Simulation summary

compound, symmetry, system, method, remark, resonance frequency for phonon scattering [THz]
diamond cubic Si, Fd-3m, "Te on Si's site, charge +2", r2SCAN + T-matrix, not checked against measurements, 2.6